| compound | space group | system | method | remark | result |
|---|---|---|---|---|---|
| Hf4TiN5 | I4/m | (100) surface, 3.5 Å film | PBEsol | - | electronic density of states near the Fermi level (within about 0.2 eV) 0.555 states/eV per atom |
| CoIr₂Sc₃Sn₃ | P-62m, No. 189 | neutral Sn-on-Ir antisite defect (SnIr), 27 atoms per supercell, pure elements as reference | PBEsol | - | defect formation enthalpy ΔH_f 0.99 eV |
| MnPt₂Zn₈(010) surface | Immm, No. 71 | 10.5 Å thick layer | optB88-vdW | not the ground state; doubtful: it includes the strain energy of another functional's geometry | surface energy per unit area 1.34 J/m2 |
| AsFrNa₂S₄(100) surface | I-42m, No. 121 | 10.8 Å thick layer | r2SCAN+D3(BJ) | - | ionization potential (IP) 5.69 eV |
| Au₂MoNi(110) surface | P4mm, No. 99 | 7.8 Å thick layer | vdW-DF3-opt1 | - | E_vac − E_F 5.06 eV |
| Pb3Sn3SeTe5 | P2/m | In substituting for Pb (next to 6 Te), 1 in 6 | MACE-MPA-0 (machine-learned potential) | - | substitutional energy 0.29 eV |
| Ba2ZnAl | R3m | (11-20) surface, 6.7 Å film | r2SCAN | - | electronic density of states near the Fermi level (within about 0.2 eV) 1.035 states/eV per atom |
| TaNbPt14 | P4/mmm | neutral Pt vacancy (site 5 of 5), 32-atom cell | SCAN | - | electronic density of states near the Fermi level (within about 0.4 eV) 0.763 states/eV per atom |
| Bi₃NbO₇ | C222₁, No. 20 | neutral Bi-on-Nb antisite defect (BiNb), 44 atoms per supercell, pure elements as reference | rMS-RPBEl | doubtful: it includes the strain energy of another functional's geometry | defect formation enthalpy ΔH_f 7.28 eV |
| HfSe(100) surface | I4₁md, No. 109 | 5.3 Å thick layer | HSE06 | - | calculated bandgap 0.00 eV |
| Ga7FeN | I4mm | - | PBEsol | - | electronic density of states near the Fermi level (within about 0.4 eV) 0.560 states/eV per atom; near-E_F spin polarization -33.04 %; highest spin magnetic moment among all atomic sites 2.389 μ_B |
| AlTi₃Zn(110) surface | Cmcm, No. 63 | 7.6 Å thick layer | LDA (VWN) | - | electronic density of states near the Fermi level (within about 0.2 eV) 1.209 states/eV per atom |
| As₃SnZn₂ | Cc, No. 9 | - | LDA | - | electronic density of states near the Fermi level (within about 0.4 eV) 0.390 states/eV per atom |
| AlGaPtSc(110) surface | Cmc2₁, No. 36 | 11.5 Å thick layer | r2SCAN-L | - | E_vac − E_F 3.32 eV |
| ScAlN2 | P3m1 | - | HSE12 | - | calculated bandgap 4.76 eV |
| CuO₈P₂Sr₂ | C2/m, No. 12 | neutral O vacancy (VO) (site 1 of 3), 26 atoms per supercell, pure elements as reference | PBEsol | not the ground state | defect formation enthalpy ΔH_f 4.48 eV |
| Al₆BP₇ | R3m, No. 160 | neutral P vacancy (VP) (site 4 of 7), simulation box of 56 atoms | RS-DDH | - | calculated occupied-unoccupied gap 0.000 eV |
| PtSi₂Y₃Zn₃(10-10) surface | P-62m, No. 189 | 5.9 Å thick layer | LDA | - | E_vac − E_F 3.37 eV |
| GeIrNi₇Si₇ | Pm, No. 6 | - | HSE06 | - | formation energy per atom -0.54 eV per atom |
| Hf₂MoSi₂Ta(100) surface | Pmn2₁, No. 31 | 5.3 Å thick layer | r2SCAN | - | surface energy per unit area 2.87 J/m2 |
| Nb6PdGa | Pm-3 | neutral Nb-on-Ga antisite, 32-atom cell, from the pure elements | HSE06 | doubtful: it includes the strain energy of another functional's geometry | defect formation enthalpy ΔH_f 0.28 eV |
| N₄ScZr₄(001) surface | I4/m, No. 87 | 6.8 Å thick layer | HSE06 | - | E_vac − E_F 2.30 eV |
| ordered GaP₀.₅As₀.₅(0001) surface | R-3m, No. 166 | 13.0 Å thick layer | LDA | - | surface energy per unit area 1.51 J/m2 |
| ordered ZnS₀.₂₅Se₀.₂₅Te₀.₅ | R3m, No. 160 | neutral S-on-Te antisite defect (STe) (site 1 of 2), simulation box of 32 atoms | HSE06 | - | calculated largest gap near E_F 1.353 eV; calculated occupied-unoccupied gap 1.353 eV |
| Ag₃CuGe₈Hf₄ | I-42m, No. 121 | - | GAM | doubtful: it includes the strain energy of another functional's geometry | E_mix (ref. HfCuGe₂ and HfAgGe₂, both P4/nmm) 14.62 meV atom⁻¹ |
| MgAs2P2 | P21/c | - | r2SCAN+rVV10 | - | calculated bandgap 0.38 eV |
| Br₄RaSr | R-3m, No. 166 | - | PBE0 | - | calculated largest gap near E_F 5.917 eV; calculated occupied-unoccupied gap 5.917 eV |
| Au3Cu4InSn8 | P3m1 | neutral Sn vacancy (site 4 of 8), 48-atom cell, from the pure elements | BEEF-vdW | doubtful: it includes the strain energy of another functional's geometry | defect formation enthalpy ΔH_f 1.00 eV |
| Rh₆Si₄Y | P-6m2, No. 187 | Pd incorporated on the Rh sublattice (PdRh) (4-fold site), 1 out of 18 | r2SCAN | - | substitutional energy 0.21 eV |
| Ru7Co | P-6m2 | (11-20) surface, 5.4 Å film | LDA | doubtful | E_vac − E_F 4.52 eV |
| Ga₆PSb₅ | Pm, No. 6 | neutral Sb vacancy (VSb) (site 2 of 5), 24 atoms per supercell, pure elements as reference | PBEsol | - | defect formation enthalpy ΔH_f 2.38 eV |
| ClCsO₃ | R3m, No. 160 | S incorporated on the Cl sublattice (SCl), 1 out of 7 | r2SCAN | - | cell parameter a 6.415 Å; lattice constant c 8.189 Å; mean distance between the dopant and its 3 nearest neighbours 1.476 Å; ΔV/V (per-atom volumes) 0.171 % |